With r2SCAN+rVV10 with HSE06 band edges, we obtain for the B2 TmTl(100)/tetragonal AgYTe2(001) interface (remark: this method failed a lab check: a barrier's change between two metals on one substrate; 4f levels left out) an electron barrier height of 0.46 eV and a hole barrier height of 0.97 eV. Calculations on the ZrMo2/GaN(000-1) metal-semiconductor junction with r2SCAN with HSE06 band edges (remark: this method failed its lab check) yield an electron barrier height of 0.38 eV and a hole barrier height of 2.78 eV.